First-principles data

formula	space group	case	functional	result
Si4GeSSe9	Cm	-	r2SCAN+D3(BJ)	direction-averaged hole mass mh (harmonic mean) 0.438 m_0
C₁₀H₈N₂S	P-1	at 4.5 GPa	HSE06+D3(BJ)	theoretical lowest direct bandgap 3.979 eV; direction-averaged hole mass mh (harmonic mean) 2.296 m_0
ScFe₃B₂ (scandium iron boride)	P6/mmm	-	DFT-PBEsol	lowest zone-center optical phonon frequency (negative if imaginary) 135.7 cm^-1
Mg-Hf-Ti-Ag compound Mg₃HfTi₂Ag₆	Cmmm	+1% uniaxial strain along [100]	DFT (r2SCAN)	maximum distance from Mg to its first-shell neighbors 3.104 Å; mean transverse normal strain -0.356 %
CuGaSnSe₄ (copper gallium tin selenide)	I-4	+2% biaxial strain in the (001) plane, other dimensions held	hybrid DFT (HSE06)	mean nearest-neighbour (NN) spacing 2.464 Å; shortest Cu nearest-neighbour distance 2.484 Å; maximum distance from Cu to its first-shell neighbors 2.484 Å
ordered SnS₀.₄Se₀.₄Te₀.₂	R3m	-	hybrid DFT (HSE06)	ΔEf -0.3 eV per atom
Li₂GeSe₃	Imm2	-	PET-OMat-S (machine-learned potential)	B0 28 GPa
InSiO₃	P-31m	-	DFT-PBEsol	elastic stiffness constant C13 75.19 GPa; elastic stiffness constant C33 171.1 GPa; elastic stiffness constant C44 40.66 GPa; ν_VRH 0.308; longitudinal wave speed cL in a polycrystal 6.498 km s⁻¹; speed of sound (shear waves, polycrystal) 3.421 km s⁻¹
Pt-Ni compound Pt₅Ni	P4/mmm	spins alternating (001) planes	DFT (LDA)	electronic density of states near the Fermi level (within about 0.4 eV) 1.539 states/eV per atom; largest local magnetic moment (spin contribution) 0.430 μB
Sr2Pt3ZnSb4	P-4m2	-	PET-OMat-S (machine-learned potential)	cell volume per atom 24 Å³/atom
RbVCl₆ (rubidium vanadium chloride)	C2/m	-	rSCAN	theoretical Eg 1.0 eV
Nb₃VO₈ (niobium vanadium oxide)	Pmmm	-	DFT (r2SCAN)	electronic density of states near the Fermi level (within about 0.4 eV) 0.401 states/eV per atom; DOS spin polarization near EF 46.44 %; largest local magnetic moment (spin contribution) 2.011 μB